DFT results

At the PBEsol level, Pb₂TeS (R3̄m) (+2% uniaxial strain along [11-20]) shows a lattice parameter along the a axis of 4.362 Å, a cell length c of 21.12 Å, a volumetric mass density of 8.120 g/cm3, a mean nearest-neighbor separation of 3.021 Å, a shortest Pb–neighbor distance in the first coordination shell of 2.964 Å and a d_max from Pb to its first coordination shell of 3.197 Å.

At the PBE level, Tb₄Mn₇Bi₆ (Im3̄m) shows a lattice parameter along the a axis of 9.161 Å.

According to PBE, Li₂BiSbO₆ (P4/m) (at 12 GPa) has a lattice parameter along the a axis of 5.374 Å, a cell length c of 3.965 Å, a volumetric mass density of 6.389 g/cm3, a mean nearest-neighbor separation of 2.041 Å, a shortest Li–neighbor distance in the first coordination shell of 2.326 Å and a d_max from Li to its first coordination shell of 2.326 Å.

At the r2SCAN level, WMoAl₁₀ (P312) shows a lattice parameter along the a axis of 4.865 Å, a cell length c of 8.830 Å, a volumetric mass density of 5.042 g/cm3, a mean nearest-neighbor separation of 2.735 Å, a shortest Al–neighbor distance in the first coordination shell of 2.731 Å and a d_max from Al to its first coordination shell of 2.842 Å.

According to PBEsol, Na₂TaNbO₆ (P4/mmm) (-3% biaxial strain in the (001) plane) has a lattice parameter along the a axis of 3.826 Å, a cell length c of 7.970 Å, a volumetric mass density of 5.919 g/cm3, a mean nearest-neighbor separation of 2.086 Å, a shortest Na–neighbor distance in the first coordination shell of 2.705 Å and a d_max from Na to its first coordination shell of 2.776 Å.

At the PBEsol level, MnS (Cmc2₁) shows a lattice parameter along the a axis of 3.812 Å, a b of 6.411 Å, a cell length c of 6.320 Å, a volumetric mass density of 3.741 g/cm3 and a mean nearest-neighbor separation of 2.314 Å. In the lab, MnS (Fm-3m) shows a density of 4.04 g/cm³ (293 K).

At the r2SCAN level, InGa (Aem2) shows a lattice parameter along the a axis of 9.713 Å, a b of 4.922 Å, a cell length c of 8.041 Å, a volumetric mass density of 6.377 g/cm3, a mean nearest-neighbor separation of 2.685 Å and a shortest In–neighbor distance in the first coordination shell of 2.813 Å.

According to PBE, Li₂TaNbS₆ (R3) (-1% biaxial strain in the (0001) plane) has a lattice parameter along the a axis of 6.256 Å, a cell length c of 17.05 Å, a volumetric mass density of 4.138 g/cm3, a mean nearest-neighbor separation of 2.367 Å, a shortest Nb–neighbor distance in the first coordination shell of 2.328 Å and a d_max from Nb to its first coordination shell of 2.624 Å.